First-principles data

crystal, space group, system, theory, result
FeCo3Pd, P1, "chemically ordered, P1", PBEsol, mean density of states in a window of roughly ±0.4 eV centred on E_F 1.077 states/eV per atom; spin polarization P close to the Fermi level -55.47 %; largest single-site spin moment (m_max) 2.674 Bohr magnetons; energy difference ΔE with respect to the Cm ordered configuration -6.941 meV atom⁻¹
NiRuAl3, Cmmm, -, HSE12s+SOC, mean density of states in a window of roughly ±0.4 eV centred on E_F 0.350 states/eV per atom
Ta2V2CrRh, P-1, -, r2SCAN, mean density of states in a window of roughly ±0.4 eV centred on E_F 0.721 states/eV per atom; energy difference ΔE with respect to the Amm2 ordered configuration 26.58 meV atom⁻¹
Be8HfTi3, Fmmm, -, PBEsol+SOC, mean density of states in a window of roughly ±0.4 eV centred on E_F 0.619 states/eV per atom
NbRu4Al3, P4/mmm, -, r2SCAN, mean density of states in a window of roughly ±0.4 eV centred on E_F 0.529 states/eV per atom
Ba2Nb5O9, P4/mmm, -, r2SCAN, mean density of states in a window of roughly ±0.4 eV centred on E_F 0.176 states/eV per atom
Cu9InSn2, P-6m2, in the Ag9InSn2 lattice, LDA, mean density of states in a window of roughly ±0.4 eV centred on E_F 0.351 states/eV per atom
BaAlAsPO8, P3m1, +5.4% [1-100]/[0001] shear strain, MVS, mean density of states in a window of roughly ±0.4 eV centred on E_F 0.511 states/eV per atom